At the r²SCAN+rVV10 level, NaTl2SbCl6 (P2_1/c) shows a V_zz at the Sb nucleus of -0.69 ×10²¹ V/m², an EFG asymmetry (Sb) of 0.62, a Sb quadrupolar coupling constant C_Q (absolute value) of 9.07 MHz and a highest NQR transition frequency for Sb of 2.56 MHz.
At the r²SCAN+U level, NiPdF5 (P-1) shows a V_zz at the Ni nucleus of 1.12 ×10²¹ V/m², an EFG asymmetry (Ni) of 0.70, a Ni quadrupolar coupling constant C_Q (absolute value) of 4.40 MHz and a highest NQR transition frequency for Ni of 2.37 MHz.
At the DFT (r2SCAN) level, Sr2Zn2Si (strontium zinc silicide) (C2/m) shows a V_zz at the Si nucleus of 1.24 ×10²¹ V/m² and an EFG asymmetry (Si) of 0.12.
At the DFT (r2SCAN) level, Er3Ga5O12 garnet shows a V_zz at the O nucleus of 5.68 ×10²¹ V/m², an EFG asymmetry (O) of 0.66, an O quadrupolar coupling constant C_Q (absolute value) of 3.51 MHz and a highest NQR transition frequency for O of 0.984 MHz.
According to r²SCAN+rVV10, Rb2PtAs2S6 (P-3) has a V_zz at the Rb nucleus of -2.10 ×10²¹ V/m², an EFG asymmetry (Rb) of 0.00, a Rb quadrupolar coupling constant C_Q (absolute value) of 6.78 MHz, a highest NQR transition frequency for Rb of 3.39 MHz, a V_zz at the As nucleus of -19.5 ×10²¹ V/m² and an EFG asymmetry (As) of 0.00.
According to DFT (r2SCAN), intermetallic Mg3Cu (Pnma) has a V_zz at the Cu nucleus of 1.16 ×10²¹ V/m², an EFG asymmetry (Cu) of 0.60, a Cu quadrupolar coupling constant C_Q (absolute value) of 6.18 MHz and a highest NQR transition frequency for Cu of 3.27 MHz.
At the r²SCAN+rVV10 level, PbInSbBr6 (P-31c) shows a V_zz at the Pb nucleus of 3.07 ×10²¹ V/m², an EFG asymmetry (Pb) of 0.00, a V_zz at the In nucleus of 0.45 ×10²¹ V/m², an EFG asymmetry (In) of 0.00, an In quadrupolar coupling constant C_Q (absolute value) of 8.45 MHz and a highest NQR transition frequency for In of 1.41 MHz.
According to DFT (r2SCAN), K3NaRe2O9 (P63/mmc) has a V_zz at the Na nucleus of -0.052 ×10²¹ V/m², an EFG asymmetry (Na) of 0.00, a Na quadrupolar coupling constant C_Q (absolute value) of 0.130 MHz, a highest NQR transition frequency for Na of 0.065 MHz, a V_zz at the Re nucleus of 14.8 ×10²¹ V/m² and an EFG asymmetry (Re) of 0.00.